Calculated properties

Calculations on Cu migration by the interstitial mechanism in zinc-blende GaSb (F-43m) (path: the lowest for long-range travel, charge +1) with hybrid DFT (HSE06) (remark: a rival form or path lies close; not checked against measurements) yield a migration volume (positive if pressure raises the barrier) of -4.7 Å³, a slope of the migration barrier with tensile biaxial strain in the (001) plane (minimum over orientations) of 18 meV/%, a slope of the migration barrier with tensile biaxial strain in the (001) plane (maximum over orientations) of 19 meV/%, a slope of the migration barrier with tensile strain under uniaxial stress along [110] (minimum over orientations) of 8 meV/% and a slope of the migration barrier with tensile strain under uniaxial stress along [110] (maximum over orientations) of 10 meV/%.

Calculations on migration of the Br interstitial in wurtzite ZnO (path: the lowest for long-range travel, charge -1) with hybrid DFT (HSE06) (remark: a rival form or path lies close; not checked against measurements) yield a migration volume (positive if pressure raises the barrier) of -5.4 Å³, a slope of the migration barrier with tensile biaxial strain in the (001) plane of -35 meV/%, a slope of the migration barrier with tensile strain under uniaxial stress along [100] (minimum over orientations) of -28 meV/% and a slope of the migration barrier with tensile strain under uniaxial stress along [100] (maximum over orientations) of 21 meV/%.

Calculations on N migration by the vacancy mechanism in ZrSiO4 (I41/amd) (path: the lowest for long-range travel, on O's site, paired with a vacancy of O, charge -1) with DFT (r2SCAN) (remark: a rival form or path lies close; not checked against measurements) yield a migration volume (positive if pressure raises the barrier) of 9.6 Å³, a slope of the migration barrier with tensile biaxial strain in the (001) plane of -103 meV/%, a slope of the migration barrier with tensile strain under uniaxial stress along [100] (minimum over orientations) of -65 meV/% and a slope of the migration barrier with tensile strain under uniaxial stress along [100] (maximum over orientations) of -34 meV/%.